Calculated properties

step Rh(acac)3* → Rh(CH3C(O)CHC(CH2)O)(acac)2* + H* on the (211) face of rhodium precovered by 0.6 CH3 adsorbates per nm², 1.78 nm² cell, acac: acetylacetonate by r²SCAN+rVV10//rev-vdW-DF2 (remark: the same calculation in rev-vdW-DF2 missed its lab check on clean surfaces' barriers; the slab's lower magnetic state isn't used) -> activation barrier from the adsorbed reactant 0.24 eV, energy of the transition state less that on the clean surface, both relative to the gas 0.02 eV
Ir(CH2CHCH2)3* → Ir(CH2CHCH2)2(CH2CCH2)* + H* on Ir(111) precovered with 3.7 NH/nm², surface cell area 1.61 nm² by r²SCAN+rVV10//rev-vdW-DF2 (remark: the same calculation in rev-vdW-DF2 missed its lab check on clean surfaces' barriers; the layer rearranges into a lower form than its reference; counts from the reactant's rearranged layer; the top may be too high, as its layer is in a higher form than the reactant's; the search may have missed a lower arrangement of the layer; the barrier may be too low, as DFT didn't follow the whole path) -> activation barrier from the adsorbed reactant 0.23 eV